Computed values

At the RPBE//rev-vdW-DF2 level, the reaction RhF6(g) + 3 CH3CH2OH(g) → Rh(s) + 3 CH3CHO(g) + 6 HF(g) (remark: this method missed its lab check, putting depositions too far uphill) shows an electronic reaction energy of -5.03 eV, a reaction free energy with each gas at 1 bar (200 °C) of -8.96 eV, a reaction free energy with each gas at 1 bar (300 °C) of -9.69 eV and a reaction free energy with each gas at 1 bar (400 °C) of -10.42 eV.
At the r2SCAN+rVV10//rev-vdW-DF2 level, the reaction Ru(C2H5)Cp(CO)2(g) + 16 H2O(g) → Ru(s) + 9 CO2(g) + 21 H2(g) (remark: this method missed its lab check, putting depositions too far uphill) shows an electronic reaction energy of 8.38 eV, a reaction free energy with each gas at 1 bar (200 °C) of -1.77 eV, a reaction free energy with each gas at 1 bar (300 °C) of -3.12 eV and a reaction free energy with each gas at 1 bar (400 °C) of -4.52 eV.
According to RPBE//rev-vdW-DF2, the reaction MoH2(EtCp)2(g) + 28/3 O3(g) → Mo(s) + 14 CO2(g) + 10 H2(g) (remark: this method missed its lab check, putting depositions too far uphill) has an electronic reaction energy of -67.79 eV, a reaction free energy with each gas at 1 bar (200 °C) of -77.30 eV, a reaction free energy with each gas at 1 bar (300 °C) of -79.01 eV and a reaction free energy with each gas at 1 bar (400 °C) of -80.74 eV.